DFT results

We ran CAM-B3LYP on monoclinic InCl2I [C2/m] and found that its calculated E_gap is 6.26 eV.